{"compound": "reaction 12 HfCpCl3(g) + 4 NH3(g) → Hf3N4(s) + 9 HfCl4(g) + 12 CpH(g)", "method": "RPBE//rev-vdW-DF2", "remark": "this method missed its lab check, putting depositions too far uphill", "electronic reaction energy [eV]": 7.09, "reaction free energy with each gas at 1 bar (200 °C) [eV]": 2.90, "reaction free energy with each gas at 1 bar (300 °C) [eV]": 2.22, "reaction free energy with each gas at 1 bar (400 °C) [eV]": 1.57}
{"compound": "α-Al2O3 with a hydroxylated (1-102) facet carrying terminal OH at 4.1 nm⁻² and bridged OH at 4.1 nm⁻²", "system": "Cl atom (bonded to Al of the surface; accepting 2 H bonds from O) of reacted SiCl4 (split into Cl3Si (on O) and Cl (on Al)), surface concentration Γ = 0.82 nm⁻²", "method": "PBEsol ΔSCF on r2SCAN+rVV10 geometries", "remark": "its lab check passed, but had no case like this; other products may be lower", "core-level Cl 2p3/2 binding energy (from the vacuum level of the adsorbate-free surface, calibrated to one measured line) [eV]": 203.94}